Within SevenNet-0 (machine-learned potential), trigonal Fe8 Hf2 Ta1 Zr1 (P3m1, trigonal) is found to have a G_VRH of 51.34 GPa, a Young's modulus E in the Hill approximation of 137.9 GPa, a second-order elastic constant C11 of 217.9 GPa, a second-order elastic constant C12 of 108.4 GPa, a second-order elastic constant C13 of 112.1 GPa and a second-order elastic constant C33 of 221.5 GPa.

Within HSE12s, the (100) face of orthorhombic Au1 K1 Se1 (Cmcm, orthorhombic) (9.7 Å film) (remark: doubtful: it includes the strain energy of another functional's geometry) is found to have a γ_surf of 0.18 J/m^2.